Calculated properties

compound	space group	method	shear modulus (Hill average) [GPa]	Young's modulus (Hill average) [GPa]	energy of mixing from BaSnO3 and BaTiO3 in the Pm-3m structure [meV/atom]	Poisson's ratio (Hill average)	longitudinal speed of sound in a polycrystal [km/s]	transverse speed of sound in a polycrystal [km/s]
Ba2TiSnO6	Fm-3m	DFT-LDA	112.0	278.4	-8.783	0.243	6.911	4.027